Simulation summary

PBEsol on HSE06 bands with spin–orbit coupling predicts that ordered In0.5Ga0.25Al0.25N (P-42m) has a directionally averaged electron mobility at 300 K of 1499 cm² V⁻¹ s⁻¹, an electron mobility in the ab plane at 300 K of 1537 cm² V⁻¹ s⁻¹, a c-axis component of the electron mobility tensor at 300 K of 1424 cm² V⁻¹ s⁻¹, a μn (∥ strain plane, avg., 300 K) of 1537 cm² V⁻¹ s⁻¹, a mobility of electrons along the normal to the strained plane at T = 300 K of 1424 cm² V⁻¹ s⁻¹ and a hole mobility at 300 K averaged over x, y and z of 64.21 cm² V⁻¹ s⁻¹.